{"compound": "GaAs", "system": "V_Ga-B_Ga associate, charge -3, Cs symmetry, atom: the defect's B, with 4 As as neighbours", "method": "r2SCAN meta-GGA", "highest single-atom vibrational wavenumber with all other atoms frozen [cm^-1]": 510, "Einstein wavenumber along the intermediate principal axis (all other atoms fixed) [cm^-1]": 453, "ν̃_E (softest axis, all other atoms fixed) [cm^-1]": 436}
{"compound": "monoclinic Ga2O3", "system": "N_O-C_O associate, charge -1, at a 3-fold site of O, C1 but nearly Cs symmetry, atom: the defect's N, with 1 C and 3 Ga as neighbours", "method": "r2SCAN meta-GGA", "highest single-atom vibrational wavenumber with all other atoms frozen [cm^-1]": 687, "Einstein wavenumber along the intermediate principal axis (all other atoms fixed) [cm^-1]": 676, "ν̃_E (softest axis, all other atoms fixed) [cm^-1]": 629}
{"compound": "4H-SiC", "space_group": "P6_3mc, hexagonal", "system": "H_i-Mg_Si associate, 4H polytype, charge 0, C1 but nearly Cs symmetry, atom: the defect's H, with 1 C and 1 Mg as neighbours", "method": "r2SCAN meta-GGA", "remark": "a nearby empty level may soften the modes too much", "highest single-atom vibrational wavenumber with all other atoms frozen [cm^-1]": 3102, "Einstein wavenumber along the intermediate principal axis (all other atoms fixed) [cm^-1]": 1090, "ν̃_E (softest axis, all other atoms fixed) [cm^-1]": 654}
{"compound": "monoclinic ZrO2", "space_group": "P21/c", "system": "Cl on O's site next to Mg on Zr's site, charge +3, at a 3-fold site of O, C1 symmetry, atom: the defect's Cl, with 2 O, 1 Mg and 3 Zr as neighbours", "method": "RPBE at r2SCAN's lattice", "highest single-atom vibrational wavenumber with all other atoms frozen [cm^-1]": 430}
{"compound": "baddeleyite-type HfO2", "system": "V_O-N_O associate, charge +3, at a 3-fold site of O, C1 symmetry, atom: the defect's N, with 1 O and 3 Hf as neighbours", "method": "HSE06 at r2SCAN's lattice", "highest single-atom vibrational wavenumber with all other atoms frozen [cm^-1]": 679}
{"compound": "α-quartz SiO2", "space_group": "P3_221, trigonal", "system": "B_i defect, charge -1, C1 symmetry, atom: the defect's B, with 1 O and 2 Si as neighbours", "method": "r2SCAN meta-GGA", "highest single-atom vibrational wavenumber with all other atoms frozen [cm^-1]": 1143, "Einstein wavenumber along the intermediate principal axis (all other atoms fixed) [cm^-1]": 836, "ν̃_E (softest axis, all other atoms fixed) [cm^-1]": 477}
{"compound": "Si", "system": "H_i-C_i associate, charge +1, Cs symmetry, atom: the defect's C, with 1 H and 3 Si as neighbours", "method": "r2SCAN meta-GGA", "highest single-atom vibrational wavenumber with all other atoms frozen [cm^-1]": 908, "Einstein wavenumber along the intermediate principal axis (all other atoms fixed) [cm^-1]": 729, "ν̃_E (softest axis, all other atoms fixed) [cm^-1]": 692}
{"compound": "zircon-type ZrSiO4", "system": "H_i-V_O associate, charge -1, C1 symmetry, atom: the defect's H, with 2 Zr, 3 O and 1 Si as neighbours", "method": "r2SCAN meta-GGA", "highest single-atom vibrational wavenumber with all other atoms frozen [cm^-1]": 1469, "Einstein wavenumber along the intermediate principal axis (all other atoms fixed) [cm^-1]": 1050, "ν̃_E (softest axis, all other atoms fixed) [cm^-1]": 904}
{"compound": "ordered Hf0.5Zr0.5O2", "space_group": "Pc, monoclinic", "system": "H_i-C_O associate, polar orthorhombic phase, Hf and Zr in alternate (001) planes, charge -1, at a 4-fold site of O, C1 symmetry, atom: the defect's C, with 1 H, 2 Hf, 2 Zr and 4 O as neighbours", "method": "r2SCAN meta-GGA", "highest single-atom vibrational wavenumber with all other atoms frozen [cm^-1]": 1022, "Einstein wavenumber along the intermediate principal axis (all other atoms fixed) [cm^-1]": 701, "ν̃_E (softest axis, all other atoms fixed) [cm^-1]": 578}
{"compound": "β-Si3N4", "space_group": "P63/m", "system": "Mg on Si's site next to O on N's site, charge -1, Cs symmetry, atom: the defect's O, with 2 Si and 1 Mg as neighbours", "method": "PBEsol at r2SCAN's lattice", "highest single-atom vibrational wavenumber with all other atoms frozen [cm^-1]": 779}
{"compound": "α-Al2O3", "system": "O_i-La_Al associate, charge +1, C1 symmetry, atom: the defect's O, with 1 O, 1 Al and 1 La as neighbours", "method": "r2SCAN meta-GGA", "highest single-atom vibrational wavenumber with all other atoms frozen [cm^-1]": 840, "Einstein wavenumber along the intermediate principal axis (all other atoms fixed) [cm^-1]": 596, "ν̃_E (softest axis, all other atoms fixed) [cm^-1]": 355}
{"compound": "2H-MoS2", "system": "H_i defect, 2H polytype, at the measured lattice, charge -1, Cs symmetry, atom: the defect's H, with 1 S as neighbours", "method": "r2SCAN meta-GGA", "highest single-atom vibrational wavenumber with all other atoms frozen [cm^-1]": 1789, "Einstein wavenumber along the intermediate principal axis (all other atoms fixed) [cm^-1]": 765, "ν̃_E (softest axis, all other atoms fixed) [cm^-1]": 647}